Simulation summary

With harmonic transition-state theory on r²SCAN+rVV10//rev-vdW-DF2, we obtain for the reaction CH3NH2* → CH3NH* + H* on Si-terminated TiSi(210) (axes b < c < a) (remark: the same calculation in rev-vdW-DF2 missed its lab check on barriers) a log10 of the forward rate constant in s⁻¹ (200 °C) of 1.3, a log10 of the forward rate constant in s⁻¹ (300 °C) of 3.3, a log10 of the forward rate constant in s⁻¹ (400 °C) of 4.8, a log10 of the backward rate constant in s⁻¹ (300 °C, per site at unit coverages) of 5.4 and a log10 of the reaction probability per collision from the gas (300 °C) of -1.0.

With harmonic transition-state theory on rev-vdW-DF2, we obtain for cyclo[CH(O)CHCH2CH2CHCH]* + O* → cyclo[CH(O)CHCH2CHCHCH]* + OH* on Ir(211) (remark: this method missed its lab check on barriers) a log10 of the forward rate constant in s⁻¹ (200 °C, per site at unit coverages) of -0.5, a log10 of the forward rate constant in s⁻¹ (300 °C, per site at unit coverages) of 1.8, a log10 of the forward rate constant in s⁻¹ (400 °C, per site at unit coverages) of 3.5 and a log10 of the backward rate constant in s⁻¹ (300 °C, per site at unit coverages) of -2.4.

With harmonic transition-state theory on RPBE//rev-vdW-DF2, we obtain for the reaction CHOH* → HCO* + H* on Mo(110) a log10 of the forward rate constant in s⁻¹ (200 °C) of 7.8, a log10 of the forward rate constant in s⁻¹ (300 °C) of 8.9, a log10 of the forward rate constant in s⁻¹ (400 °C) of 9.6 and a log10 of the backward rate constant in s⁻¹ (300 °C, per site at unit coverages) of -3.9.

Calculations on SiH3Br* → SiH3* + Br* on the Si-terminated TaSi2(10-12) surface with harmonic transition-state theory on r²SCAN+rVV10//rev-vdW-DF2 (remark: the same calculation in rev-vdW-DF2 missed its lab check on barriers; it probably has a faster way to split) yield a log10 of the forward rate constant in s⁻¹ (200 °C) of 8.7, a log10 of the forward rate constant in s⁻¹ (300 °C) of 9.2, a log10 of the forward rate constant in s⁻¹ (400 °C) of 9.6, a log10 of the backward rate constant in s⁻¹ (300 °C, per site at unit coverages) of -2.0 and a log10 of the reaction probability per collision from the gas (300 °C) of -3.3.

With harmonic transition-state theory on RPBE//rev-vdW-DF2, we obtain for *CH3CNHCH3 → *CH3CNHCH2 + *H on the Ni/Si-terminated NiSi(111) facet a log10 of the forward rate constant in s⁻¹ (200 °C) of -3.9, a log10 of the forward rate constant in s⁻¹ (300 °C) of -1.0, a log10 of the forward rate constant in s⁻¹ (400 °C) of 1.1 and a log10 of the backward rate constant in s⁻¹ (300 °C, per site at unit coverages) of -3.1.

Calculations on C2H4* → CH2CH* + H* on the Si-terminated tetragonal WSi2(112) surface with harmonic transition-state theory on r²SCAN+rVV10//rev-vdW-DF2 (remark: the same calculation in rev-vdW-DF2 missed its lab check on barriers) yield a log10 of the forward rate constant in s⁻¹ (200 °C) of 0.4, a log10 of the forward rate constant in s⁻¹ (300 °C) of 2.6, a log10 of the forward rate constant in s⁻¹ (400 °C) of 4.1, a log10 of the backward rate constant in s⁻¹ (300 °C, per site at unit coverages) of 2.8 and a log10 of the reaction probability per collision from the gas (300 °C) of -0.9.

Calculations on CH3CHC(O)CHC* dissociation to CH2CHC(O)CHC* + H* at the (0001) surface of ruthenium with harmonic transition-state theory on rev-vdW-DF2 (remark: this method missed its lab check on barriers) yield a log10 of the forward rate constant in s⁻¹ (200 °C) of 9.4, a log10 of the forward rate constant in s⁻¹ (300 °C) of 10.0, a log10 of the forward rate constant in s⁻¹ (400 °C) of 10.5 and a log10 of the backward rate constant in s⁻¹ (300 °C, per site at unit coverages) of 5.4.

Calculations on CH3CHCHC* dissociation to CH2CHCHC* + H* at the (211) surface of rhodium with harmonic transition-state theory on r²SCAN+rVV10//rev-vdW-DF2 (remark: the same calculation in rev-vdW-DF2 missed its lab check on barriers; the slab's lower magnetic state isn't used) yield a log10 of the forward rate constant in s⁻¹ (200 °C) of 10.8, a log10 of the forward rate constant in s⁻¹ (300 °C) of 11.1, a log10 of the forward rate constant in s⁻¹ (400 °C) of 11.2 and a log10 of the backward rate constant in s⁻¹ (300 °C, per site at unit coverages) of 6.8.